DFT results

## hexagonal gallium nitride, Co_i, charge +1, spin 1, about C3v symmetry, nucleus: Ga with 4 N at 1.94 to 1.96 Å, 3.81 Å from the atom with the most spin, mean of 3 alike
DD-PBE0 on HSE06 geometries results
remark: the isotropic part lacks core polarization
gallium-69 contact hyperfine constant: -0.79 MHz
anisotropic part (A∥ − a_iso)/2 of the ⁶⁹Ga hyperfine interaction: -0.34 MHz

## beta-Ga2O3 in C2/m, Cu on Ga's site, charge 0, spin 1, on the Ga site with 6 O at a mean 2.00 Å, about Cs symmetry, nucleus: Ga with 6 O at 1.94 to 2.08 Å, 3.04 Å from the atom with the most spin, mean of 2 alike
HSE06 results
remark: the isotropic part lacks core polarization
gallium-69 contact hyperfine constant: -16.9 MHz
anisotropic part (A∥ − a_iso)/2 of the ⁶⁹Ga hyperfine interaction: 0.42 MHz

## InGaZnO4 in P2/m, Co on Ga's site, Ga and Zn ordered in rows, charge 0, spin 2, about Cs symmetry, nucleus: Ga with 5 O at 1.88 to 2.10 Å, 3.08 Å from the atom with the most spin
HSE06 results
remark: the isotropic part lacks core polarization
gallium-69 contact hyperfine constant: -7.93 MHz
anisotropic part (A∥ − a_iso)/2 of the ⁶⁹Ga hyperfine interaction: 0.46 MHz